Simulation summary

Compound  Symmetry  System  Functional  Result
ZrMo₄  -  (100)-cut slab, ~7 Å thick ({210} of the parent cubic lattice), outermost Mo replaced by Nb  HSE12s+SOC  computed VBM–CBM gap 0.00 eV
PtIn2  Fm-3m  (311) surface, 3.8 Å film  GGA-PBEsol  E_vac − EF 3.84 eV